Computed values

At the CHGNet 0.3.0+D3(BJ) (machine-learned potential) level, a 2D sheet of K2O shows a lowest zone-centre optic mode frequency (negative when imaginary) of 88.56 1/cm.

According to PET-MAD-S 1.6+D3(BJ) (machine-learned potential), CsBaTeF in P4/nmm has a lowest zone-centre optic mode frequency (negative when imaginary) of 39.03 1/cm.

At the BEEF-vdW level, In4B2As5Sb in P3m1 shows a lowest zone-centre optic mode frequency (negative when imaginary) of 24.33 1/cm.

According to GFN1-xTB (tight binding), BAl4P4As in I-4 has a lowest zone-centre optic mode frequency (negative when imaginary) of 118.0 1/cm.

According to PET-OMat-S+D3(BJ) (machine-learned potential), Cd5MgTe5S in Cm has a lowest zone-centre optic mode frequency (negative when imaginary) of 30.76 1/cm.

At the DFT (PBEsol) level, HfSc2Cu in P4/mmm shows a lowest zone-centre optic mode frequency (negative when imaginary) of 105.5 1/cm.

At the DFT (PBEsol) level, Mn2Co4AlGe in R-3m shows a lowest zone-centre optic mode frequency (negative when imaginary) of 153.7 1/cm.

According to MACE-MPA-0 (machine-learned potential), USn in P63/mmc has a lowest zone-centre optic mode frequency (negative when imaginary) of 92.54 1/cm.

At the MACE-MPA-0 (machine-learned potential) level, CdBi2O6 in P-31m shows a lowest zone-centre optic mode frequency (negative when imaginary) of 64.74 1/cm.

At the DFT (PBEsol) level, Ir7Zn in Fm-3m shows a lowest zone-centre optic mode frequency (negative when imaginary) of 94.30 1/cm.

At the SG4 level, Hf3Sc3CoSb2 in P-62m shows a lowest zone-centre optic mode frequency (negative when imaginary) of 84.97 1/cm.

According to DFT (PBEsol), CsKPdSe2 in Imm2 has a lowest zone-centre optic mode frequency (negative when imaginary) of 51.80 1/cm.

According to PET-OMat-S+D3(BJ) (machine-learned potential), C10H24Cu2N4O8 in P-1 (at 2 GPa) (remark: not the ground state) has a lowest zone-centre optic mode frequency (negative when imaginary) of 27.79 1/cm.

At the PET-MAD-S 1.6 (machine-learned potential) level, ordered SnS0.25Se0.5Te0.25 in I-4m2 shows a lowest zone-centre optic mode frequency (negative when imaginary) of -119.2 1/cm.

According to SevenNet-0 (machine-learned potential), MgSnN2 in R-3m has a lowest zone-centre optic mode frequency (negative when imaginary) of 130.4 1/cm.

According to MACE-MPA-0 (machine-learned potential), Ti4RuAu in P4/mmm has a lowest zone-centre optic mode frequency (negative when imaginary) of 76.12 1/cm.